cubic scandium oxide by rev-vdW-DF2 => minimum O-O distance 2.734 Å, shortest oxygen-scandium distance 2.084 Å, minimum Sc-Sc distance 3.240 Å